DFT results

Calculations on the reaction Hf(N(CH3)2)3Cp(NH)* → Hf(N(CH3)2)3(Cp)* + NH* on Hf/N-terminated HfN(100) with rev-vdW-DF2 (remark: a much lower path may exist) yield a Hf-N bond length in the transition state (breaking bond) of 3.20 Å, a magnitude of the imaginary frequency at the transition state in the rigid-slab approximation of 81 cm⁻¹, a net QTAIM charge on the adsorbate in the transition state of -1.43 e and a zero-point energy correction to the forward activation energy of -0.03 eV.